Calculated properties

| crystal | space group | system | method | remark | result |
|---|---|---|---|---|---|
| trigonal YOF | - | Re_Y | r2SCAN | - | shortest Re–O separation, defect charge +4 1.76 Å; off-center distance of the Re dopant, charge state +4 0.29 Å; shortest Re–O separation, defect charge +3 1.77 Å; off-center distance of the Re dopant, charge state +3 0.27 Å; shortest Re–O separation, defect charge +2 1.87 Å; off-center distance of the Re dopant, charge state +2 0.24 Å |
| Pb2ZrTiO6 | R3m | Re_Ti | HSE06 | this charge state isn't settled | shortest Re–O separation, defect charge +3 1.81 Å; off-center distance of the Re dopant, charge state +3 0.12 Å; shortest Re–O separation, defect charge +2 1.78 Å; off-center distance of the Re dopant, charge state +2 0.11 Å; shortest Re–O separation, defect charge +1 1.88 Å; off-center distance of the Re dopant, charge state +1 0.10 Å |
| monoclinic HfO2 | - | Re_Hf | HSE06 | - | shortest Re–O separation, defect charge -4 2.02 Å; off-center distance of the Re dopant, charge state -4 0.55 Å |